Computed values

compound, case, method, quadrupole coupling eQVzz/h of ²⁵Mg [MHz], net spin on the atom (in its Voronoi cell) [electrons]
magnesium oxide (MgO), "Os replacing Mg, charge +1, spin 1/2, about D4h symmetry, nucleus: Mg with 6 O at 2.07 to 2.13 Å, 3.02 Å from the atom with the most spin, mean of 4 alike", PBEsol on HSE06 geometries, -1.79, 0.004